Calculated properties

Q: What does SOGGA give for the (010) surface of Cd4HgS4Se in Cm (4.2 Å film)?
A: The electron affinity is 3.87 eV.

As measured, GeTe (R3m) has an electron affinity of 4.2 eV (2e+20 carriers per cm³, from Al-Al2O3-GeTe junction, tunnelling).
Task: estimate the DFT (LDA) result for an ultrathin sheet of GeTe (germanium monotelluride) in P2<sub>1</sub>2<sub>1</sub>2<sub>1</sub>, no. 19 (2-layer-thick film).
Answer: electron affinity 4.26 eV